Simulation summary

Compound, Method, log₁₀[ρc/(Ω cm²)]
"sample 5 of the contact of amorphous Ti0.50Si0.50 on silicon with Si replaced by B at plane 5, site 2 (4 Si neighbours)", "a tunnelling model on r2SCAN (VASP, relaxed)", -9.37
"S for Si in plane 3 (site 3, with 4 Si as neighbours) at a contact of amorphous Hf0.50Si0.50 on Si, sample 4", a tunnelling model on HSE06 + SOC, -9.49
"amorphous Ti0.50Si0.50 contact on Si (sample 25) with In at void site 2 of the film, next to 2 Ti and 7 Si atoms", a tunnelling model on HSE06 + SOC, -8.38
sample 11 of silicon contacted by amorphous Ti0.50Si0.50 with the Si atom at site 1 of plane 2 (adjacent to 1 Ti and 4 Si) replaced by Sb, "a tunnelling model on r2SCAN (VASP, relaxed)", -9.31
"Se in a void of the film (site 1, with 2 Ti and 4 Si as neighbours) at a contact of amorphous Ti0.50Si0.50 on Si, sample 11", "a tunnelling model on r2SCAN (VASP, relaxed)", -9.25
"sample 14 of the contact of amorphous Ti0.50Si0.50 on silicon with Si replaced by Ga at plane 3, site 4 (4 Si neighbours)", "a tunnelling model on HSE06 (our DFT code, unrelaxed)", -8.96
sample 7 of silicon contacted by amorphous Ti0.50Si0.50 with the Si atom at site 1 of plane 2 (adjacent to 1 Ti and 4 Si) replaced by P, a tunnelling model on HSE06 + SOC, -9.23
"As substituting for Ge in an amorphous Ti0.50(Si,Ge)0.50 contact film on Si0.5Ge0.5 (sample 7, site 3, 1 Ti and 3 Si neighbors)", a tunnelling model on HSE06 + SOC, -8.92
"Se_Ge at the a-Ti0.50(Si,Ge)0.50/Si0.5Ge0.5 interface (wide sample 3, plane 1, site 6, neighbors: 3 Ti, 3 Ge, 2 Si)", "a tunnelling model on r2SCAN (VASP, unrelaxed)", -9.14
"Al for Si in plane 5 (site 3, with 4 Si as neighbours) at a contact of amorphous Ti0.50Si0.50 on Si, wide sample 3", "a tunnelling model on r2SCAN (VASP, relaxed)", -9.06
sample 2 of silicon contacted by amorphous Pt0.50Si0.50 with the Si atom at site 1 of plane 1 (adjacent to 2 Pt and 2 Si) replaced by P, "a tunnelling model on r2SCAN (our DFT code, on VASP's structure)", -8.93
"In for Si in plane 3 (site 1, with 3 Ge and 1 Si as neighbours) at a contact of amorphous Ti0.50(Si,Ge)0.50 on Si0.5Ge0.5, sample 4", "a tunnelling model on r2SCAN (VASP, relaxed, force limit: 0.01, spin orbit: False)", -9.22
"Ga_Si at the a-Ti0.50(Si,Ge)0.50/Si0.5Ge0.5 contact (sample 12, plane 3, site 2, neighbours: 2 Ge, 2 Si)", "a tunnelling model on r2SCAN (our DFT code, unrelaxed)", -9.44
"C in a void of the film (site 1, with 1 Ti as neighbours) at a contact of amorphous Ti0.50(Si,Ge)0.50 on Si0.5Ge0.5, wide sample 9", "a tunnelling model on r2SCAN (VASP, relaxed)", -8.93
"Sb impurity occupying Si site 1 in layer 5 of an amorphous Ti0.50(Si,Ge)0.50 contact to Si0.5Ge0.5 (3 Ge and 1 Si neighbors, wide sample 3)", "a tunnelling model on r2SCAN (VASP, relaxed)", -9.33
"B for Si in plane 3 (site 2, with 2 Ge and 2 Si as neighbours) at a contact of amorphous Ti0.62(Si,Ge)0.38 on Si0.5Ge0.5, sample 1", a tunnelling model on HSE06 + SOC, -9.29
"sample 1 of the contact of amorphous Ti0.50Si0.50 on silicon with Si replaced by Sn at plane 5, site 1 (4 Si neighbours)", "a tunnelling model on r2SCAN (VASP, relaxed)", -9.34
"Ga for Si in plane 4 (site 2, with 4 Si as neighbours) at a contact of amorphous Co0.50Si0.50 on Si, sample 2", a tunnelling model on HSE06 + SOC, -9.40
"interstitial S in the amorphous film of an a-Ti0.50Si0.50/Si contact (site 1, 3 Ti and 6 Si neighbors, wide sample 1)", "a tunnelling model on r2SCAN (VASP, unrelaxed)", -9.35
"sample 26 of the contact of amorphous Ti0.50Si0.50 on silicon with Si replaced by As at plane 3, site 4 (4 Si neighbours)", a tunnelling model on HSE06 + SOC, -9.42
"sample 3 of the contact of amorphous Ni0.50Si0.50 on silicon with Si replaced by Sb at plane 1, site 1 (4 Si neighbours)", "a tunnelling model on r2SCAN (VASP, relaxed)", -9.14
"Sn for Ge in plane 2 (site 5, with 3 Ge and 1 Si as neighbours) at a contact of amorphous Ti0.50(Si,Ge)0.50 on Si0.5Ge0.5, wide sample 9", "a tunnelling model on r2SCAN (VASP, relaxed)", -8.85
"C for Si in plane 1 (site 3, with 1 Ni and 3 Si as neighbours) at a contact of amorphous Ni0.50Si0.50 on Si, sample 3", "a tunnelling model on r2SCAN (VASP, relaxed)", -8.78